Calculated properties

intermetallic Ir₂Zn₃Sn₅ in P4/mmm, tetragonal
functional: DFT (r2SCAN)
formation energy: 0.1 eV atom⁻¹

yttrium zirconium rhodium germanide (Y₄ZrRh₆Ge₆) in Im3̄m, cubic
functional: DFT (r2SCAN)
formation energy: -1.0 eV atom⁻¹

AgMnSbO4F2 in P-1
functional: r2SCAN+U+rVV10
formation energy: -1.7 eV atom⁻¹

strontium indium ruthenium oxide (SrInRuO₅) in C2/m, monoclinic
functional: DFT (r2SCAN)
formation energy: -1.9 eV atom⁻¹